First-principles data

* Zr3Ag [Pm-3m], ε_biax = -1.5% in the (001) plane, all other strains zero: PBEsol frequency of the lowest Γ-point optical mode (negative values denote imaginary frequencies) 109.1 cm-1
* Fe7Co [Im-3m], biaxially strained by -1.2% in the (001) plane: PBEsol (remark: doubtful) elastic strain energy 3.439 meV/atom
* Ba3Zr2SnO9 [P4/mmm], at 4 GPa: r2SCAN unit-cell edge length a 4.158 Å, c 12.41 Å, ρ_calc 6.633 g/cc, nearest-neighbor distance averaged over all atoms 2.237 Å, mean bond length between the Zr site and its 6 nearest neighbours 2.082 Å
* kesterite-type Cu2ZnSnS4, strained +4.5% in shear between [001] and [110]: PET-MAD-S 1.6+D3(BJ) (machine-learned potential) elastic strain energy 4.954 meV/atom, shear component of the stress tensor 1.860 GPa